With MACE-MPA-0 (machine-learned potential), we obtain for Mo3Fe3Sn2 in Amm2 a lowest Γ-point phonon frequency excluding acoustic modes (imaginary reported as negative) of 31.90 1/cm. With r2SCAN meta-GGA, we obtain for a nanosheet of Mo2SeTe3 (remark: doubtful) an EA of 3.58 eV.